DFT results

Ba2Cd2Sb2O (space group I4/mmm) by N12 -> electronic density of states near the Fermi level (within about 0.2 eV) 0.250 states/eV per atom
MnFe11Co4Pd2Ni2 (space group #107), keeping the MnFe11Pt4Pd2Ni2 lattice by BEEF-vdW -> computed band gap 0.00 eV
NiAuSn8 (space group C222) by GGA-PBEsol -> min. optical phonon freq. at Γ (imag. as negative) 41.70 cm⁻¹
HgSnSe (space group R3m) by r²SCAN -> cell volume per atom 37.8 Å³ per atom
monoclinic AlNbO4 (space group #12), shear strain of +3% between the [100] and [010] directions by DD-RSH-CAM -> computed band gap 6.80 eV
NbCoNiAl (space group #129) by MS-B86bl (remark: doubtful) -> magnetic moment 0.35 μ_B/atom
Ni4AuIn (space group #12), at 2.5 GPa by BEEF-vdW -> electronic density of states near the Fermi level (within about 0.2 eV) 1.313 states/eV per atom
Hg4LaZn (space group #51) by HSE (remark: doubtful: it includes the strain energy of another functional's geometry) -> formation enthalpy -0.31 eV per atom